Calculated properties

Q: What does r²SCAN give for Ga2AlP3 (space group No. 156)?
A: The shear modulus is 56 GPa and the Young's modulus is 138 GPa.

Q: What does r2SCANh give for carborundum (SiC) (space group No. 4)?
A: The magnetic moment is 0.0 μB/atom.